At the HSE06 level, interstitial Zr in monoclinic ZrO2 (space group P21/c) (charge +1, spin 1/2, about C1 symmetry, nucleus: Zr with 7 O at 2.06 to 2.33 Å and 1 Zr at 2.57 Å, 2.57 Å from the atom with the most spin) (remark: hardly checked against measurements for such a metal; much of the isotropic part may be the PAW potential's error; the isotropic part is numerically unsure by about 3 MHz; the orbital term is left out, and may be large; the isotropic part lacks core polarization) shows a ⁹¹Zr isotropic hyperfine coupling constant of 8.51 MHz.
At the r²SCAN+rVV10 level, Mg-doped wurtzite ZnO with Mg on 16.7% of cation sites ((0001) film at -3% biaxial strain, one quasi-random Zn40Mg8O48 cell) shows an effective coordination number (ECN) of Zn of 4.0, an average first-shell bond length of Zn of 1.950 Å, an effective coordination number (ECN) of Mg of 4.0, an average first-shell bond length of Mg of 1.937 Å, an effective coordination number (ECN) of O of 4.0 and an average first-shell bond length of O of 1.948 Å.
According to optB88-vdW//rev-vdW-DF2, a (311)-oriented cubic cobalt silicide CoSi2 surface (space group Fm-3m, #225) (outer planes as cut: Si/Si/Co/Si at depths of 0.0/0.8/1.2/1.6 Å) (remark: not checked against measurements) has a surface energy per unit area (at mid-range chemical potentials) of 1.82 J/m^2.
According to r²SCAN+rVV10, SiF4 adsorbed on the W(110)(2×1)-O surface with O in threefold hollows at 1/2 ML (coverage 0.88 per nm², intact) has a deformation energy of the surface of 0.00 eV, a distortion energy of the adsorbate, E_dist,ads of 0.02 eV, an interaction energy of the deformed adsorbate and surface of -0.40 eV, a change in nonlocal dispersion energy on adsorption of -0.23 eV, a change in zero-point vibrational energy on adsorption of 0.01 eV and a highest harmonic ν̃ of the adsorbate of 1022 cm⁻¹.
At the r²SCAN with HSE06 band edges level, an interstitial titanium atom in beta-Si3N4 (space group P63/m, #176) (in the growth that favours it most, with chemical potentials relative to the elements of -1.67 eV for Ti) (remark: a lower state may be missing; the defect may not keep this charge in a larger cell; an unsure finite-size correction; not checked against measurements) shows an E_form at the VBM (q = +4) of -0.77 eV.
According to r²SCAN+rVV10, the reaction HfCl4 → HfCl2* + Cl* + Cl* (in which further bonds part too) on bare Ta(110) (1.23 nm² cell) (remark: this method missed its lab check on barriers; a higher saddle may lie on the way) has an ETS − E(separated reactants) of -3.43 eV and a largest step barrier relative to a minimum on the path of 0.02 eV.
According to scalar-relativistic MP2, the Rh + Bi system (two neutral atoms in free space) (lowest electronic state found, head-on collision, by centre-of-mass energy) (remark: not checked against measurements; lacks spin-orbit coupling, which matters here) has a distance of closest approach at 30 eV of 1.522 Å and a distance of closest approach at 100 eV of 1.267 Å.
At the RPBE//rev-vdW-DF2 level, the dissociation of adsorbed Mo(C2H5)F into adsorbed Mo(C2H5) and F on Mo(110) (remark: this method puts whole depositions too far uphill) shows a reaction energy with each species adsorbed separately of 0.58 eV.
At the r2SCAN level, molecular N2 trapped interstitially in an amorphous In/Ga/Zn oxide, In:Ga:Zn = 5:1:3 (at a site beside a void where it rests at charge 0 as an N2 molecule, with N bonded to In at 2.63 Å, and N bonded to Zn at 2.14 Å, Fermi level at the conduction band minimum, against N2 gas) (remark: a learned potential made the glass; not checked against measurements; without dispersion; one site in one model) shows an E_f (q = 0) of 1.74 eV.
At the r²SCAN+rVV10 level, Sr-substituted polar orthorhombic ZrO2 with Sr on 3.12% of cation sites and 1.56% of the O sites vacant to compensate it (stress-free, one quasi-random Zr31SrO63 cell, uniform polarization reversal with the polar and spacer layers swapping roles) (remark: not checked against measurements) shows a ferroelectric switching barrier of 44.1 meV per formula unit, an energy of the switched state relative to the initial state, with the dopant sites unchanged of 21.4 meV per formula unit and a ferroelectric polarization Ps along c, half of the total reversal 2P_s of 48.6 μC/cm².
According to rev-vdW-DF2, atomic oxygen adsorbed on the Ru(0001) surface with 1.9 preadsorbed acetylacetonate ligands per nm² (1.59 nm² cell, acac: acetylacetonate) has an adsorbate net charge from Bader charge analysis of -0.88 e, a work function shift upon adsorption of 0.08 eV and a highest unscaled harmonic adsorbate frequency ω_max of 459 cm⁻¹.
According to PBE0-D3(BJ)/SMD//B3LYP-D4, the aqueous cleavage of the Si-N bond of Si(NH2)2(OH)-NHSiH3 (a cluster model of silicon nitride) by water (helped by acetic acid) (3 further explicit waters, etchant at 1 mol/L, associative path) (remark: this method missed its lab check) has a G(product complex) − G(separated reactants) at 25 °C of -82.6 kJ mol⁻¹.